Computed values

Task: estimate the DFT-r2SCAN result for Pd5Cu2Au [I4/mmm].
Answer: imaginary dielectric function ε2 (interband only) at 0.5 eV 58, imaginary dielectric function ε2 (interband only) at 0.75 eV 37, imaginary dielectric function ε2 (interband only) at 1 eV 31, imaginary dielectric function ε2 (interband only) at 1.25 eV 26, imaginary dielectric function ε2 (interband only) at 1.5 eV 24 and imaginary dielectric function ε2 (interband only) at 2 eV 17

Task: estimate the r2SCAN+rVV10 result for tetragonal La4YTe5 [I4/m, no. 87].
Answer: imaginary dielectric function ε2 (interband only) at 0.5 eV 13, imaginary dielectric function ε2 (interband only) at 0.75 eV 4.4, imaginary dielectric function ε2 (interband only) at 1 eV 3.0, imaginary dielectric function ε2 (interband only) at 1.25 eV 2.8, imaginary dielectric function ε2 (interband only) at 1.5 eV 2.9 and imaginary dielectric function ε2 (interband only) at 2 eV 3.6

Q: What does DFT-r2SCAN give for Y2Ru3Si5 [Ibam]?
A: The imaginary dielectric function ε2 (interband only) at 3 eV is 13 and the imaginary dielectric function ε2 (interband only) at 5 eV is 12.

Task: estimate the DFT-r2SCAN result for tetragonal Y2Pd4InSn3 [P-4m2, no. 115].
Answer: imaginary dielectric function ε2 (interband only) at 3 eV 9.2 and imaginary dielectric function ε2 (interband only) at 5 eV 6.2